Simulation summary

Calculations on BiSnIn2Au (P3m1, #156) with PBEsol yield a formation energy of -0.04 eV/atom.
Calculations on LuNi4Au (F-43m) with r2SCAN+rVV10 yield a formation energy of -0.38 eV/atom.
With HSE06, we obtain for AuGe2SiP4 (Fmm2, #42) (remark: doubtful: it includes the strain energy of another functional's geometry) a formation energy of -0.02 eV/atom.
Calculations on ScHfZr2N (P4/mmm) with PET-MAD-S 1.6 (machine-learned potential) yield a formation energy of -0.75 eV/atom.
Calculations on Ca2CuGa (Fm-3m) with PBEsol yield a formation energy of -0.21 eV/atom.
With TM, we obtain for GaTa2Ge (R3m, #160) a formation energy of -0.16 eV/atom.
Calculations on Sc2YAl2N5 (R-3m) with PET-MAD-S 1.6 (machine-learned potential) yield a formation energy of -1.75 eV/atom.
Calculations on Ga2AuPdCa (I-4m2, #119) with LDA yield a formation energy of -0.65 eV/atom.
Calculations on CuGeAs2 (I-42d, #122) with r²SCAN yield a formation energy of -0.03 eV/atom.
As measured, CuInSe2 (I-42d) has a formation enthalpy of -200 kJ/mol. Calculations on CuInSe2 (copper indium diselenide) (P-4m2, #115) with HSE06 (remark: doubtful: it includes the strain energy of another functional's geometry) yield a formation energy of -0.59 eV/atom.
With optB88-vdW, we obtain for Ir3Te8 (R-3) a formation energy of -0.10 eV/atom.
With HSE06, we obtain for GaHf2O (P63/mmc, #194) a formation energy of -1.32 eV/atom.
Calculations on Sn2Cu4Se3STe2 (P1, #1) with LDA yield a formation energy of -0.20 eV/atom.
Calculations on RhSrO6I (P312, #149) with r²SCAN yield a formation energy of -1.33 eV/atom.
With HSE06, we obtain for MoWN2 (Amm2, #38) (remark: doubtful: it includes the strain energy of another functional's geometry) a formation energy of -0.15 eV/atom.
With PBEsol, we obtain for NbTa2B4 (Immm, #71) a formation energy of -0.85 eV/atom.
With r²SCAN, we obtain for AgCo3La2Si4 (C222, #21) a formation energy of -0.57 eV/atom.
With GAM, we obtain for ZnAu4Li3 (P4/mmm, #123) (remark: doubtful: it relaxed to a cell whose proportions differ from the given one's by over 8%) a formation energy of -0.29 eV/atom.
Calculations on AuSc2O2 (I4/mmm, #139) with optB88-vdW yield a formation energy of -2.78 eV/atom.
Calculations on ZnPdScY (Amm2, #38) with rMS-RPBEl (remark: doubtful: it includes the strain energy of another functional's geometry) yield a formation energy of -0.60 eV/atom.
With AM05, we obtain for ScPd5Sb (P4/mmm) a formation energy of -0.70 eV/atom.
With r2SCAN+SOC, we obtain for AlTlZnSeTe3 (P1, #1) a formation energy of -0.48 eV/atom.
Calculations on Al8Ta3Y (R3m, #160) with r2SCAN+SOC yield a formation energy of -0.29 eV/atom.
Calculations on SiIn (Amm2, #38) with LDA (remark: doubtful: it includes the strain energy of another functional's geometry) yield a formation energy of 0.28 eV/atom.
With vdW-DF2, we obtain for LaZnSi (Imma) (remark: doubtful: it includes the strain energy of another functional's geometry) a formation energy of -0.46 eV/atom.
Calculations on Ni4InSn7 (P-43m) with SCAN yield a formation energy of -0.20 eV/atom.
With PET-OMAD-S (machine-learned potential), we obtain for Zn5S3Te2 (R3m, #160) a formation energy of -0.59 eV/atom.
With vdW-DF-C09, we obtain for Cu2PdTi (Pmmn, #59) (remark: doubtful: it includes the strain energy of another functional's geometry) a formation energy of -0.32 eV/atom.
Calculations on Ag3Si (Cmmm, #65) with LDA yield a formation energy of 0.15 eV/atom.
With HSE06, we obtain for Ir5W (Cmmm, #65) a formation energy of -0.29 eV/atom.
With LDA, we obtain for BaIrRhO6 (P312) a formation energy of -1.63 eV/atom.
Calculations on KCs2At3 (P-3m1, #164) with TM yield a formation energy of -1.52 eV/atom.